1. CuAsTe in Pbcn, no. 60: HSE06 (remark: doubtful: it includes the strain energy of another functional's geometry) ΔE_f -0.12 eV per atom